Formula & Space group & System & Method & Result \\
\hline
triclinic BaP₈ & No. 2 & - & strained cells' stresses (r2SCAN) & longitudinal elastic constant supplied to AMSET 79 GPa \\
orthorhombic AuBiNa₂ & No. 63 & temperature: 600, carriers: electrons, doping: 19 & strained cells' stresses (r2SCAN+rVV10) & longitudinal elastic constant supplied to AMSET 47 GPa \\
monoclinic HISi & No. 11 & temperature: 300, carriers: holes, doping: 19 & strained cells' stresses (r2SCAN+D4) & longitudinal elastic constant supplied to AMSET 21 GPa \\
trigonal As₂BaCdMg & No. 156 & temperature: 300, bands: hse06, carriers: electrons, doping: 19 & strained cells' stresses (r2SCAN) & longitudinal elastic constant supplied to AMSET 96 GPa \\
cubic cuprous nitride & - & - & r2SCAN & longitudinal elastic constant supplied to AMSET 184 GPa; high-frequency dielectric constant used as input to AMSET 12.5; static permittivity entered in the AMSET transport calculation 12.9; effective polar-mode energy Epo 79 meV; deformation potential constant E1 for electrons 0.3 eV \\
tetragonal LiNaS & No. 129 & temperature: 300, bands: hse06, carriers: holes, doping: 19 & strained cells' stresses (r2SCAN) & longitudinal elastic constant supplied to AMSET 73 GPa \\
orthorhombic Be₄S₅Zn & No. 36 & temperature: 300, bands: hse06, carriers: holes, doping: 19 & strained cells' stresses (r2SCAN) & longitudinal elastic constant supplied to AMSET 172 GPa \\
orthorhombic Be₂S₃Zn & No. 31 & temperature: 300, bands: hse06, carriers: holes, doping: 19 & strained cells' stresses (r2SCAN) & longitudinal elastic constant supplied to AMSET 162 GPa \\
pyrite-type magnesium ditelluride & - & - & strained cells' stresses (r2SCAN+rVV10) & longitudinal elastic constant supplied to AMSET 79 GPa \\
Li6MgO4 & R-3m & temperature: 300, bands: hse06, carriers: holes, doping: 19 & strained cells' stresses (r2SCAN) & longitudinal elastic constant supplied to AMSET 211 GPa \\
spinel CdAl2O4 & Fd-3m & temperature: 600, carriers: holes, doping: 19 & r2SCAN & longitudinal elastic constant supplied to AMSET 291 GPa \\
trigonal bismuth trisulfide (Bi₂S₃) & No. 164 & temperature: 300, bands: hse06, carriers: electrons, doping: 19 & strained cells' stresses (r2SCAN+D4) & longitudinal elastic constant supplied to AMSET 58 GPa \\
monoclinic SSe₂Zr & No. 11 & temperature: 300, bands: hse06, carriers: electrons, doping: 19 & strained cells' stresses (r2SCAN+rVV10) & longitudinal elastic constant supplied to AMSET 72 GPa \\
orthorhombic GaLiO₆Zn₄ & No. 21 & temperature: 300, bands: hse06, carriers: electrons, doping: 19 & strained cells' stresses (r2SCAN) & longitudinal elastic constant supplied to AMSET 191 GPa \\
HgZn3Te4 & I-42m & temperature: 300, bands: hse06, carriers: electrons, doping: 19 & strained cells' stresses (r2SCAN+rVV10) & longitudinal elastic constant supplied to AMSET 79 GPa \\
tellurite (tellurium(IV) oxide) & - & temperature: 300, bands: hse06, carriers: holes, doping: 19 & strained cells' stresses (r2SCAN) & longitudinal elastic constant supplied to AMSET 51 GPa \\